Computed values

PBEsol at r2SCAN's lattice predicts that the C_N-V_B associate in cubic boron nitride (charge 0, C3v symmetry, atom: the defect's C, with 3 B as neighbours) has a highest single-atom vibrational wavenumber with all other atoms frozen of 954 cm⁻¹.
RPBE//rev-vdW-DF2 predicts that the reaction CH2NH2* → CH2* + NH2* on Al-terminated D0₂₃-ZrAl3(110) (remark: not checked against measurements) has a reaction energy for separately adsorbed reactants and products of -1.17 eV.
HSE06 predicts that Mo_Si in 3C-carborundum (F-43m) (3C polytype, charge +1, spin 1/2, about D2d symmetry, nucleus: Si with 4 C at 1.87 to 1.90 Å, 3.13 Å from the atom with the most spin, mean of 8 alike) (remark: the isotropic part lacks core polarization) has an A_iso(²⁹Si) of -37.1 MHz and a ²⁹Si dipolar hyperfine coupling T (A∥ = a_iso + 2T) of -2.75 MHz.
HSE06 gives the As_Si-S_O associate in quartz (silicon(IV) oxide) (P3_221) (charge 0, spin 1/2, about C1 symmetry, nucleus: O with 1 Si at 1.62 Å and 1 As at 1.75 Å, 3.03 Å from the atom with the most spin) a principal component of A(¹⁷O) with the smallest absolute value of -14.5 MHz, a principal component of A(¹⁷O) with the second-largest magnitude of -15.9 MHz, a largest-magnitude principal value of the ¹⁷O hyperfine tensor of -22.3 MHz and a core-polarization contribution to the ¹⁷O isotropic hyperfine coupling constant of 0.48 MHz.
LAK on r2SCAN geometries gives a Zn atom (bonded to 4 O; 3.40 Å from the defect) at an O vacancy (charge +2; the missing O was bonded to 2 Ga and 1 Zn; nearest metals Ga at 1.9 Å, Zn at 2.0 Å, Ga at 2.7 Å, Ga at 3.3 Å and Zn at 3.4 Å) in amorphous Ga-Zn oxide (Ga:Zn = 1:1) (remark: such values missed their lab check; a learned potential made the glass) a ⁶⁷Zn quadrupole coupling constant (C_Q) of -22.7 MHz.
PBEsol on HSE06 geometries gives Ag_i in monoclinic hafnium dioxide (charge +2, spin 1/2, about Ci symmetry, nucleus: Ag with 4 O at 2.07 Å and 2 Hf at 2.59 Å, part of the defect and with the most spin) (remark: transition-metal guests' couplings missed their lab check; the orbital term is left out, and may be large) a silver-107 anisotropic hyperfine interaction parameter b (with A∥ = a + 2b) of 26.9 MHz.
RPBE//r2SCAN+rVV10 gives the reaction SnCl3* → SnCl2* + Cl* (decomposition of an adsorbed fragment; the group's Cl moves to a surface Si atom that is three or more bonds from its site, and its Sn atom bonds to a surface Si atom that is three or more bonds from its site) at neighbouring atoms of two dimers in one row (Si-SnCl3 and Si-Cl) on otherwise clean Si(001)-2×1 (2.36 nm² cell) (remark: not checked against measurements; a state with two lone dangling bonds may have a lower, spin-polarized form; the surface rearranged as it relaxed) an energy change of the reaction of -0.05 eV.
r2SCAN ΔSCF gives an In atom (neighbours O at 2.07, 2.12, 2.15, 2.22, 2.26 and 2.52 Å; nearest metal Zn at 3.12 Å) in amorphous In-Ga-Zn oxide (In:Ga:Zn = 1:1:2) (defect-free, quenched sample 8) (remark: not checked against measurements; a learned potential made the glass) an In 3d chemical shift in binding energy, referenced to the average of all In sites in the defect-free film of -0.04 eV.
HSE06 ΔSCF on r2SCAN+rVV10 geometries gives a Cl atom (bonded to W; Cl-W 2.27 Å) of intact adsorbed WOCl4 on clean α-Al2O3(0001) (coverage = 0.73/nm2) (remark: its lab check passed, but had no case like this; partly dissociated, with a bond stretched by over 18%; at best metastable, as a reacted form is lower; a bond of the surface opens; less sure, as electrons probably drifted into a level that the hole pulls down) a Cl 2p3/2 binding energy (referenced to the vacuum level of the adsorbate-free surface, calibrated to one measured line) of 204.89 eV.
harmonic transition-state theory on RPBE//rev-vdW-DF2 predicts that bond cleavage in CH3CH2OH* yielding CH3CHOH* and H* on the (111) facet of Rh after preadsorption of 1.9 C5H4Et per nm² (surface cell area 1.57 nm²) (remark: any barrier to entering the layer is left out) has a base-10 logarithm of the reaction probability per incident gas molecule at 300 °C, if not blocked by the layer of -9.8.
optB88-vdW on rev-vdW-DF2 geometries gives an ordered monolayer of the carboxylic acid C13H26O2 (R-COOH → RCOO* + H*, R = dodecyl, H* on a surface anion) on bare tetragonal SrTiO3(001), SrO-ended (4.95 molecules per nm², 3 per cell) (remark: not checked against measurements; includes a rearrangement of the surface) a per-molecule reaction energy ΔE_r (from the uncoated surface and gaseous reactant, ΔE_r < 0 favorable) of -3.48 eV.
HSE06 + one-dimensional multiphonon theory gives Cr_La in A-type lanthanum(III) oxide (spin magnetic moments of 4 and 5 μB in charge states -1 and -2, respectively, metastable in charge state -1) (remark: one charge is never the lowest (negative U); the spin is unsure; such values missed their lab check badly, and real capture can be far faster) a σ_n(T = 300 K) for direct multiphonon capture of an electron at a defect of charge -1 of 1.1e-15 cm², a σ_n(T = 150 K) for direct multiphonon capture of an electron at a defect of charge -1 of 5.6e-16 cm², a σ_n(T = 450 K) for direct multiphonon capture of an electron at a defect of charge -1 of 1.3e-15 cm², an electron capture coefficient C_n at room temperature by direct multiphonon capture, initial charge state -1 of 1.2e-08 cm³/s and a local Arrhenius activation energy of the electron-capture cross-section σ_n at about 300 K, trap charge -1 before capture of 0.02 eV.
r2SCAN + harmonic transition-state theory gives an unsaturated bond on a Si atom bonded to three O atoms, close to the interface of SiO2 on Si0.75Ge0.25(001) strained to match Si (3.6 Å into the amorphous SiO2 from interface 2, total charge 0, reaction: Si• + NH3 → Si-NH2 + H) (remark: one path at one site in one model; the bonds that change differ from those named; an end point may not be fully relaxed; the products have a lower arrangement; only H's modes are counted; no tunnelling; not checked against measurements) a reverse-rate isotope ratio, H over D, at T = 125 °C of 1.2 and a reverse-rate isotope ratio, H over D, at T = 400 °C of 1.3.
r2SCAN on r2SCAN+rVV10 geometries gives the reaction Si-O + H2S → Si-SH + H-O of one molecule with one Si-O bond in phosphosilicate glass with one P to eight Si (modelled as Si32P4O74) (mean over 3 typical bonds) (remark: barely checked against measurements; the glass is a bond-switching model; probably about 0.2 eV too low, to judge by coupled cluster on molecules) an E_TS (vs. free gas + empty glass) of 2.67 eV and a barrier to reaction from the molecule's energetically most favourable state beside the bond of 2.00 eV.
r2SCAN gives Sn at the coincidence interface of Mo(110) with Ti(0001) (one solute atom per 1.05 nm², matched at 15:14 surface cells, rotated by 0.4°, Ti strained by 1.4% and -0.6%) (remark: this method missed its lab check; an idealized interface, with no sites tried inside the Ti; the partner has distorted; a lower, rearranged form isn't counted; the host has moments that may be an artifact) a free-surface minus interface segregation energy per solute atom (Rice-Wang, negative = embrittling), with the solute on the Ti fracture surface of -0.99 eV and a change in ideal work of separation per area, solute remaining on the Ti surface of -0.15 J m⁻².
r2SCAN gives an O atom (bonded to 2 In and 1 Ga; 2.96 Å from the defect) at interstitial H (charge -1; as H on metal; nearest metals Zn at 1.8 Å, In at 1.8 Å, Zn at 3.2 Å, Ga at 3.4 Å and Ga at 3.7 Å) in amorphous In-Ga-Zn oxide (In:Ga:Zn = 4:1:1) (remark: not checked against measurements; a learned potential made the glass; usually not the lowest form at this charge; includes a lasting rearrangement of the glass; without the cell's charged background, about 0.2 eV higher per unit of positive charge; with the core hole its sign may differ) an initial-state chemical shift of the O 1s binding energy from its mean in the defect-free film of -0.05 eV and an O 1s BE shift (initial state only, same atom, defective minus pristine) of 0.13 eV.
PBEsol predicts that interfacial W at coincident Rh(111)/w-AlN(000-1) (N-terminated) (solute coverage 1 atom per 0.75 nm², 4:3 coincidence cell, 30° rotation, AlN strained -0.1% and -0.1%) (remark: not checked against measurements; an idealized interface, with no sites tried inside the AlN) has a ΔE_seg for the most stable segregation site, bulk Rh substitutional reference (negative = attractive) of -0.28 eV.
PBEsol on rescaled r2SCAN geometries gives O bound to the Mo vacancy in molybdenum monophosphide (P-6m2) (remark: not checked against measurements) a log10 of the vacancy-to-host-atom ratio at which half of the oxygen is trapped at 100 °C of -16.0, a log10 of the vacancy-to-host-atom ratio at which half of the oxygen is trapped at 400 °C of -9.3 and a log10 of the vacancy-to-host-atom ratio at which half of the oxygen is trapped at 800 °C of -6.3.
RPBE//rev-vdW-DF2 predicts that an adlayer of OH on Al/Cu-terminated θ-CuAl2(101) (1.41 nm² cell) (remark: not checked against measurements; the surface itself rearranges) has a mean reaction energy per adsorbate for forming the adlayer from H2O(g) and H2(g), at 8.5 nm⁻² of -0.90 eV.
optB88-vdW//rev-vdW-DF2 gives the reaction SiI2CH3* → CH3* + SiI2* on Mo/Si-terminated tetragonal MoSi2(110) (remark: the same calculation in rev-vdW-DF2 missed its lab check) a forward barrier E_a,fwd, referenced to the adsorbed reactant of 1.98 eV.
PBE0-D3(BJ)//ωB97X-D3(BJ) gives the reactant complex of the gas-phase abstraction Ru(MeCp)2 + NH2 → Ru(cyclo[C(CH2)CHCHCHCH])(MeCp) + NH3 (S = 1/2) (remark: not checked against measurements) a H − H(separated reactants) at 298 K of -9.1 kJ/mol.
r2SCAN with a full core hole gives an O atom (neighbours Ga at 1.97 Å (which has 5 O), In at 2.24 Å (4 O), In at 2.24 Å (6 O), In at 2.28 Å (5 O); 2.61 Å from the defect) at an O vacancy (charge 0; the missing O was bonded to 3 In and 1 Ga; nearest metals In at 1.7 Å, In at 2.0 Å, Ga at 2.4 Å, In at 2.7 Å and In at 3.6 Å) in amorphous In-Ga oxide (In:Ga = 3:1) (1 eV broadening, energy scale calibrated to ZnO's measured peak) (remark: such values missed their lab check; a learned potential made the glass) an O K-edge absorption onset at a cross section of 0.25 Mb of 531.84 eV, an O K-edge XAS centroid (528–548 eV) of 538.33 eV, a location of the 1st of 2 maxima in the O K-edge absorption cross-section of 533.6 eV and an O K-edge XAS peak position (peak 2 of 2) of 538.4 eV.
DD-r2SCAN gives the Ga_Al-V_N associate in aluminium nitride (N↑ − N↓ equivalent to 0 μB at q = +1 and 1 μB at q = 0) (remark: from an extrapolated curve; such barriers missed their lab check, and real ones can be far lower) a classical barrier to electron trapping by the defect in charge state +1, from configuration-coordinate curves of 0.42 eV.
r2SCAN predicts that sigma-5 (210)[001] symmetric tilt grain boundary in fcc Au with S impurity (solute coverage of one atom per 0.76 nm²) (remark: this method missed its lab check) has a ΔE_seg for the most stable segregation site, bulk Au substitutional reference (negative = attractive) of -0.66 eV.
one-shot HSE06 on r2SCAN+rVV10 orbitals and geometries predicts that a freestanding (100)-oriented antipolar Pbca Hf0.5Zr0.5O2 thin film with a thickness of 6 cation layers (3 H2O adsorbed on each side of the slab per 27 Å² cell, Hf and Zr on alternating planes, indexed to a 10.0 × 5.2 × 5.1 Å bulk cell) (remark: this method missed its lab check; some molecules are loosely bound and turn easily; sensitive to the arrangement of H; the k-mesh can miss a band edge) has an average bulk-referenced IP of the two surfaces of 7.27 eV.
r2SCAN predicts that Cu_Al in InAl3P4 (P-43m) (alloy with ordered site occupancies) has a shortest Cu–P bond length, q = 0 of 2.32 Å, an off-center displacement of Cu (charge state 0) of 0.02 Å, a shortest Cu–P bond length, q = -1 of 2.33 Å, an off-center displacement of Cu (charge state -1) of 0.01 Å, a shortest Cu–P bond length, q = -2 of 2.31 Å and an off-center displacement of Cu (charge state -2) of 0.01 Å.
DD-RSH-CAM predicts that interstitial O in rhombohedral Bi2Te3 (R-3m) has a shortest O–Te bond length, q = 0 of 2.01 Å and a shortest O–Bi bond length, q = -2 of 2.21 Å.
r2SCAN-D4//ωB97X-D3(BJ) gives the gas-phase ion-pair formation e⁻ + CoCp(thf) → CoCp⁻ + THF⁺ + e⁻ (thf: tetrahydrofuran) (remark: not checked against measurements; a structure keeps a stray imaginary mode) a thermochemical reaction threshold ΔE(0 K) of 9.14 eV.
harmonic transition-state theory on rev-vdW-DF2 gives the reaction SiH3CH3* → SiH2CH3* + H* on Si-terminated IrSi(011) (axes b < a < c) precovered with 5.1 F per nm² (1.57 nm² cell) (remark: this method missed its lab check on clean surfaces' barriers; it may split as it lands) a base-10 logarithm of the forward reaction rate constant in s⁻¹ at 200 °C of 11.2, a base-10 logarithm of the forward reaction rate constant in s⁻¹ at 300 °C of 11.3 and a base-10 logarithm of the forward reaction rate constant in s⁻¹ at 400 °C of 11.4.
r2SCAN predicts that an In atom (neighbours O at 2.02, 2.08, 2.16 and 2.18 Å; H at 1.85 Å; nearest metal In at 3.17 Å; 1.85 Å from the defect) at an O vacancy with one H 3.1 Å away (charge -1; as H on metal; the missing O was bonded to 3 In; the metals nearest to the vacant site are In at 1.5 Å, In at 2.1 Å, In at 2.4 Å, Zn at 2.4 Å and In at 3.6 Å) in amorphous In-Zn oxide (In:Zn = 2:1) (remark: such values missed their lab check, which had only other elements; a learned potential made the glass; it may ionize in a larger cell; metals trap two of the electrons, and in HSE06 such forms are almost never as stable as charge +1; includes a lasting rearrangement of the glass) has a C_Q(¹¹⁵In) of 221 MHz and a quadrupolar asymmetry parameter η_Q of 0.70.
HSE06 on r2SCAN+rVV10 geometries predicts that Eu-doped m-Hf0.5Zr0.5O2 (P21/c), 12.5 cat% Eu, with 3.12% compensating O vacancies (σ = 0, single SQS configuration, Hf14Zr14Eu4O62) (remark: not checked against measurements; 4f levels left out) has a theoretical E_gap (counting any defect levels) of 5.20 eV.
RPBE predicts that equiatomic cobalt-iron (Pm-3m) (stretched along [110], otherwise unconstrained) has a true stress in tension at 1% strain of 2.41 GPa, a true stress in tension at 2.5% strain of 6.01 GPa, a true stress in tension at 5% strain of 11.7 GPa, a true stress in tension at 7.5% strain of 16.6 GPa, a true stress in tension at 10% strain of 20.8 GPa and a true stress in tension at 12.5% strain of 24.5 GPa.